First-principles data

Compound; System; Method; Remark; Result
the reaction Ru(Me-amd)2(CO)2* → Ru(Me-amd)2(CO)* + CO* on Ru(0001) precovered with 5.0 CH3 per nm²; 1.59 nm² cell, Me-amd: N,N'-dimethylacetamidinate; harmonic transition-state theory on RPBE//rev-vdW-DF2; "may be too fast, as any rise to the separated fragments isn't counted; the reactant is unbound in this method, so this means little"; "log10 of the forward rate constant in s⁻¹ (200 °C) 8.5; log10 of the forward rate constant in s⁻¹ (300 °C) 9.4; log10 of the forward rate constant in s⁻¹ (400 °C) 10.1"
*CHC(C)N → *CHCC + *N on the Co/Si-terminated CoSi2(110) facet; -; harmonic transition-state theory on optB88-vdW//rev-vdW-DF2; the same calculation in rev-vdW-DF2 missed its lab check on barriers; "log10 of the forward rate constant in s⁻¹ (200 °C) 0.2; log10 of the forward rate constant in s⁻¹ (300 °C) 2.6; log10 of the forward rate constant in s⁻¹ (400 °C) 4.2; log10 of the backward rate constant in s⁻¹ (300 °C, per site at unit coverages) 8.3"
the reaction MoCp2Cl2* → Mo(cyclo[CCHCHCHCH])CpCl2* + H* on Mo(110) precovered with 14.3 Al per nm²; 1.75 nm² cell; harmonic transition-state theory on optB88-vdW//rev-vdW-DF2; "the same calculation in rev-vdW-DF2 missed its lab check on clean surfaces' barriers; may be too fast, as any rise to the separated fragments isn't counted"; "log10 of the forward rate constant in s⁻¹ (200 °C) 7.3; log10 of the forward rate constant in s⁻¹ (300 °C) 8.1; log10 of the forward rate constant in s⁻¹ (400 °C) 8.7; log10 of the reaction probability per collision from the gas (300 °C) 0.0"
loss of one H atom from adsorbed CH3 to the Rh(100) surface, leaving CH2* and H*; -; harmonic transition-state theory on r2SCAN+rVV10//rev-vdW-DF2; the same calculation in rev-vdW-DF2 missed its lab check on barriers; "log10 of the forward rate constant in s⁻¹ (200 °C) 10.2; log10 of the forward rate constant in s⁻¹ (300 °C) 10.7; log10 of the forward rate constant in s⁻¹ (400 °C) 11.1; log10 of the backward rate constant in s⁻¹ (300 °C, per site at unit coverages) 6.5"
the reaction HCOOH* → HCO* + OH* on Ir(111) precovered with 3.1 acac per nm²; 1.61 nm² cell, acac: acetylacetonate; harmonic transition-state theory on rev-vdW-DF2; "this method missed its lab check on clean surfaces' barriers; the layer rearranges into a lower form than its reference; the layer has a lower arrangement that the search missed; counts from the reactant's rearranged layer; the top may be too high, as its layer is in a higher form than the reactant's; the search may have missed a lower arrangement of the layer"; "log10 of the forward rate constant in s⁻¹ (200 °C) 1.5; log10 of the forward rate constant in s⁻¹ (300 °C) 3.1; log10 of the forward rate constant in s⁻¹ (400 °C) 4.2"
bond scission in SiH3SiH* to give SiH3* and SiH* on NiSi(010) with a mixed Ni–Si termination (axis convention b < a < c); -; harmonic transition-state theory on rev-vdW-DF2; "this method missed its lab check on barriers; the saddle has no imaginary mode on a rigid slab; the saddle is mainly another motion than the bond's breaking"; "log10 of the forward rate constant in s⁻¹ (200 °C) 8.1; log10 of the forward rate constant in s⁻¹ (300 °C) 9.0; log10 of the forward rate constant in s⁻¹ (400 °C) 9.6"